Computed values

* anatase titanium dioxide (I4₁/amd), substitutional Zn impurity at the Ti site (Zn_Ti), net magnetization 2 μB (q = +2), 1 μB (q = +1): HISS (remark: the same atoms are lower as another defect; such values missed their lab check) effective phonon energy (charge +2, along the +2/+1 configuration coordinate) 43 meV, relaxation energy (charge +1, from the geometry of charge +2) 1.65 eV, Huang Rhys factor (charge +1, from the geometry of charge +2) 32, effective phonon energy (charge +1, along the +2/+1 configuration coordinate) 48 meV, emission width at 0 K (electron capture at charge +2) 0.68 eV
* rhombohedral perovskite lanthanum aluminate, substitutional Mg impurity at the Al site (Mg_Al), net magnetization 3 μB (q = +2), 2 μB (q = +1): HSE (remark: such values missed their lab check) effective phonon energy (charge +2, along the +2/+1 configuration coordinate) 26 meV, relaxation energy (charge +1, from the geometry of charge +2) 1.27 eV, Huang Rhys factor (charge +1, from the geometry of charge +2) 33, effective phonon energy (charge +1, along the +2/+1 configuration coordinate) 33 meV
* A-type lanthanum oxide, substitutional C impurity at the La site (C_La), net magnetization 2 μB (q = +3), 1 μB (q = +2): HSE (remark: the same atoms are lower as another defect; such values missed their lab check) effective phonon energy (charge +3, along the +3/+2 configuration coordinate) 22 meV, relaxation energy (charge +2, from the geometry of charge +3) 1.21 eV, Huang Rhys factor (charge +2, from the geometry of charge +3) 41, effective phonon energy (charge +2, along the +3/+2 configuration coordinate) 25 meV, emission width at 0 K (electron capture at charge +3) 0.48 eV
* wurtzite GaN (P63mc), Li on Ga's site next to Mg on Ga's site, net spin 2 μB at charge +1 and 1 μB at charge 0: DD-r²SCAN (remark: the same atoms are lower as another defect; such values missed their lab check) effective phonon energy (charge +1, along the +1/0 configuration coordinate) 38 meV, relaxation energy (charge 0, from the geometry of charge +1) 1.07 eV, Huang Rhys factor (charge 0, from the geometry of charge +1) 23, effective phonon energy (charge 0, along the +1/0 configuration coordinate) 42 meV, emission width at 0 K (electron capture at charge +1) 0.52 eV